Computed values

- initially bare Rh(111), after adsorbing 24.1 O per nm², 0.75 nm² cell: rev-vdW-DF2//r2SCAN+rVV10 (remark: a rebuilt layer, which a real surface needn't reach; r2SCAN+rVV10 missed its lab check on level shifts; r2SCAN+rVV10's magnetism here may be an artefact) work function 5.86 eV, shift in work function (ΔΦ) caused by the surface modification 0.42 eV